Calculations on substitutional Cu on Al sites at the RhAl(110)/O-terminated α-quartz SiO2(0001) coincidence interface (one solute per 1.25 nm² of interface, lattice-matched at 10:6 surface cells with a 0° twist, mismatch strain of 0.9% and -1.1% taken up by SiO2) with r²SCAN (remark: not checked against measurements; an idealized interface, with no sites tried inside the SiO2; the partner has distorted; the conductor would break within itself first; the fracture surfaces are metastable; the bare oxygen-rich face may have a lower form) yield a fracture-surface segregation energy of a substitutional solute relative to bulk RhAl, solute on the RhAl side (negative if bound) of -0.42 eV.